* rhombohedral Ni3InSnS2 (R-3m, No. 166): r2SCAN meta-GGA lattice parameter along the a axis 5.396 Å, c 13.34 Å
* tetragonal W6PtNi (P4/mmm, No. 123), Ni-site Li, 1 of 4 replaced: r2SCAN meta-GGA lattice parameter along the a axis 3.943 Å, c 7.785 Å, mean dopant-site bond length (CN = 12) 2.758 Å, volume change per atom 0.286 %
* Fe2Si (P-3m1), V substituting for Fe (next to 2 Fe and 6 Si), 1 in 24: GGA-PBEsol lattice parameter along the a axis 3.901 Å, c 4.791 Å, mean dopant-site bond length (CN = 8) 2.460 Å, volume change per atom 1.224 %
* tetragonal Co2ZrSi2 (I4/mmm, No. 139): r2SCAN meta-GGA lattice parameter along the a axis 3.718 Å, c 9.605 Å
* tetragonal Sc4Co3Cu (P4/mmm, No. 123): GGA-PBEsol lattice parameter along the a axis 3.074 Å, c 12.74 Å, calculated density 5.795 g/cm3, ⟨d_NN⟩ 2.675 Å, Co–neighbour distance averaged over the 8 closest atoms 2.667 Å
* tetragonal MgAgCu (P4/nmm, No. 129): GGA-PBEsol (remark: doubtful: the k-mesh, or the interpolation on it, may be too coarse) lattice parameter along the a axis 3.050 Å, c 10.01 Å
* Y2CBr2 (R-3m), Si substituting for C, 1 in 7: r2SCAN+D3(BJ) lattice parameter along the a axis 3.800 Å, c 29.18 Å, mean dopant-site bond length (CN = 6) 2.747 Å, volume change per atom 2.894 %
* rhombohedral Li4BaBi2 (R-3m, No. 166): HSE06 hybrid DFT lattice parameter along the a axis 4.851 Å, c 26.69 Å, calculated density 5.340 g/cm3, ⟨d_NN⟩ 2.958 Å, smallest interatomic separation 2.823 Å
* tetragonal CaPd4Sn2 (I4/mcm, No. 140): r2SCAN meta-GGA lattice parameter along the a axis 7.990 Å, c 8.588 Å
* monoclinic La3YSc2O9 (Cm, No. 8), O-site F (site 3 of 9), 1 of 27 replaced: r2SCAN meta-GGA lattice parameter along the a axis 13.08 Å, lattice constant b 3.893 Å, c 9.572 Å, mean dopant-site bond length (CN = 7) 2.613 Å, volume change per atom 0.078 %
* AgCu2SbSe4 (I-42m), Au substituting for Ag, 1 in 4: r2SCAN meta-GGA lattice parameter along the a axis 5.838 Å, c 11.32 Å, mean dopant-site bond length (CN = 4) 2.600 Å, volume change per atom -0.201 %
* orthorhombic FePd5Cu6 (Immm, No. 71): GGA-PBEsol lattice parameter along the a axis 3.811 Å, lattice constant b 7.040 Å, c 11.48 Å, calculated density 10.45 g/cm3, ⟨d_NN⟩ 2.572 Å, smallest interatomic separation 2.543 Å
* famatinite-type Cu3AsSe4: r2SCAN meta-GGA lattice parameter along the a axis 5.565 Å, c 11.06 Å; vs expt.: a = 5.57, c = 10.957 Å (298 K)
* tetragonal RuRh2Pt (I4/mmm, No. 139): r2SCAN meta-GGA lattice parameter along the a axis 3.822 Å, c 7.679 Å, calculated density 14.86 g/cm3, ⟨d_NN⟩ 2.703 Å, smallest interatomic separation 2.703 Å
* trigonal SiC (P3m1, No. 156): r2SCAN meta-GGA lattice parameter along the a axis 3.078 Å, c 12.59 Å
* rhombohedral Sr2Pd6BSi (R-3m, No. 166): r2SCAN meta-GGA lattice parameter along the a axis 5.919 Å, c 17.89 Å